DFT (r2SCAN) gives InNiRuSc in Pmmm a number of 5s electrons per indium atom in filled states of 1.1, an In 5s-band center vs. E_F (occupied states) of -6.75 eV, a number of 5p electrons per indium atom in filled states of 2.4 and an In 5p-band center vs. E_F (occupied states) of -3.33 eV.

r²SCAN+U gives orthorhombic dysprosium chromite a number of 5d electrons per dysprosium atom in filled states of 1.2, a mean energy of the filled dysprosium 5d states measured from the valence band edge of -3.83 eV, a number of 3d electrons per chromium atom in filled states of 4.1, a mean energy of the filled chromium 3d states measured from the valence band edge of -2.29 eV, a number of 2p electrons per oxygen atom in filled states of 5.0 and a mean energy of the filled oxygen 2p states measured from the valence band edge of -3.29 eV.

DFT (r2SCAN) predicts that La2NiPtC in P4/mmm has a number of 5d electrons per platinum atom in filled states of 9.0, a Pt 5d-band center vs. E_F (occupied states) of -3.09 eV, a number of 2p electrons per carbon atom in filled states of 3.3 and a C 2p-band center vs. E_F (occupied states) of -3.09 eV.

DFT (r2SCAN) predicts that BCaPt4 in P6/mmm has a number of 5d electrons per platinum atom in filled states of 9.0, a Pt 5d-band center vs. E_F (occupied states) of -3.36 eV, a number of 2p electrons per boron atom in filled states of 2.6 and a B 2p-band center vs. E_F (occupied states) of -5.35 eV.

DFT (r2SCAN) gives Ir6GaAl5 in Cmmm a number of 5d electrons per iridium atom in filled states of 8.2, an Ir 5d-band center vs. E_F (occupied states) of -4.21 eV, a number of 4s electrons per gallium atom in filled states of 0.9, a Ga 4s-band center vs. E_F (occupied states) of -9.38 eV, a number of 4p electrons per gallium atom in filled states of 2.2 and a Ga 4p-band center vs. E_F (occupied states) of -5.90 eV.

r²SCAN+U+rVV10 gives Br4GaIMn in P-1 a number of 3d electrons per manganese atom in filled states of 5.2, a mean energy of the filled manganese 3d states measured from the valence band edge of -3.78 eV, a number of 4s electrons per gallium atom in filled states of 1.0, a mean energy of the filled gallium 4s states measured from the valence band edge of -8.20 eV, a number of 4p electrons per gallium atom in filled states of 1.6 and a number of 5p electrons per iodine atom in filled states of 5.5.

DFT (r2SCAN) gives Cu2MgS2Se2Si in Fmm2 a number of 3d electrons per copper atom in filled states of 9.8, a mean energy of the filled copper 3d states measured from the valence band edge of -1.70 eV, a number of 3p electrons per silicon atom in filled states of 2.2, a number of 4p electrons per selenium atom in filled states of 4.9, a mean energy of the filled selenium 4p states measured from the valence band edge of -3.58 eV and a number of 3p electrons per sulfur atom in filled states of 4.9.

r²SCAN+rVV10 predicts that C4H6FKN2O6S in P-1 has a number of 2p electrons per fluorine atom in filled states of 5.3 and a mean energy of the filled fluorine 2p states measured from the valence band edge of -4.92 eV.

DFT (r2SCAN) predicts that Ba12Ir2Au5 in C2/m has a number of 5p electrons per barium atom in filled states of 6.0, a Ba 5p-band center vs. E_F (occupied states) of -14.30 eV, a number of 5d electrons per iridium atom in filled states of 8.9, an Ir 5d-band center vs. E_F (occupied states) of -1.94 eV, a number of 5d electrons per gold atom in filled states of 9.9 and an Au 5d-band center vs. E_F (occupied states) of -4.67 eV.

DFT (r2SCAN) gives BBr2Cl3Sc4 in C2/m a number of 3d electrons per scandium atom in filled states of 1.7, a Sc 3d-band center vs. E_F (occupied states) of -2.72 eV, a number of 2p electrons per boron atom in filled states of 2.8, a B 2p-band center vs. E_F (occupied states) of -1.84 eV, a number of 4p electrons per bromine atom in filled states of 5.4 and a Br 4p-band center vs. E_F (occupied states) of -5.73 eV.

r²SCAN+rVV10 predicts that Cl4Cs2RbTl in P2/m has a number of 5p electrons per cesium atom in filled states of 6.0, a mean energy of the filled cesium 5p states measured from the valence band edge of -6.73 eV, a number of 4p electrons per rubidium atom in filled states of 6.0, a mean energy of the filled rubidium 4p states measured from the valence band edge of -9.01 eV, a number of 6s electrons per thallium atom in filled states of 1.9 and a mean energy of the filled thallium 6s states measured from the valence band edge of -2.96 eV.

DFT (r2SCAN) predicts that Pd4Te in P-42_1c has a number of 4d electrons per palladium atom in filled states of 9.4, a Pd 4d-band center vs. E_F (occupied states) of -2.59 eV, a number of 5s electrons per tellurium atom in filled states of 1.6, a Te 5s-band center vs. E_F (occupied states) of -13.10 eV, a number of 5p electrons per tellurium atom in filled states of 3.8 and a Te 5p-band center vs. E_F (occupied states) of -5.44 eV.